Computed values

Ti2Co2Ir2ZnIn in P-4m2
functional: DFT-r2SCAN
theoretical energy gap: 0.00 eV

Li2MnRuO6 in C2
functional: DFT-HSE06
theoretical energy gap: 1.60 eV

Cu1 Ni1 S4 Sn1 in Imma, #74
functional: DFT-HSE06
theoretical energy gap: 0.00 eV

Li1 N1 Sr2 Te1 in P4/mmm, #123
functional: DFT-HSE06
theoretical energy gap: 0.96 eV

Se4 Sr2 Zr1 in Pbam, #55
functional: DFT-HSE06
theoretical energy gap: 1.65 eV

Br3 Ca2 O2 in C2/m, #12
functional: DFT-HSE06
theoretical energy gap: 3.16 eV

Ge1 Ni1 Zr1 in P2_1/m, #11
functional: DFT-HSE06
theoretical energy gap: 0.00 eV

As4 Ba2 Be2 Ce1 in C2/m, #12
functional: DFT-HSE06
theoretical energy gap: 0.91 eV